Calculated properties

amorphous In-Ga-Zn oxide (In:Ga:Zn = 1:3:2), Ga atom (bonded to 4 O; 3.14 Å from the defect) at interstitial H (charge -1; as a hydroxyl; nearest metals Zn at 2.6 Å, In at 2.6 Å, In at 2.7 Å, Ga at 3.0 Å and Ga at 3.1 Å) by r²SCAN (remark: not checked against measurements; a learned potential made the glass; metals trap two of the electrons, and in HSE06 such forms are almost never as stable as charge +1; without the cell's charged background, about 0.2 eV higher per unit of positive charge; with the core hole its sign may differ) => Ga 1s BE shift (initial state only) vs. mean Ga BE of the defect-free film 0.12 eV, Ga 1s BE shift (initial state only, same atom, defective minus pristine) 0.12 eV